First-principles data

- non-crystalline SiO2 with 4.1 surface OH groups per square nanometer, reaction [C6H4N3]* + MoCl5 → Cl* + [C6H4N3]MoCl4 at a full inhibitor layer of benzotriazole (bound by benzotriazole + OH* → C6H4N3* + H2O; 2.1 per nm²), A = 1.45 nm² per cell: optB88-vdW//r2SCAN+rVV10 (remark: not checked against measurements; one patch of a glass that a learned potential made; the slab has a lower form) overall reaction energy, separated reactants to separated products 0.73 eV
- non-crystalline InGaZnO4 with 6.9 surface OH groups per square nanometer, reaction O-H* + HfCl4 → O-HfCl3* + HCl at a full inhibitor layer of aniline (bound by aniline + OH* → C6H6N* + H2O; 4.3 per nm²), A = 1.16 nm² per cell: r2SCAN+rVV10 (remark: not checked against measurements; from a constrained structure, not a true saddle; one patch of a glass that a learned potential made; the slab has a lower form; the top may be a constrained point on the way into the layer) TS energy relative to separated reactants 0.94 eV, activation barrier relative to the adsorbed state 1.50 eV, ΔETS = ETS(with inhibitor) − ETS(without inhibitor), best site on each surface 2.76 eV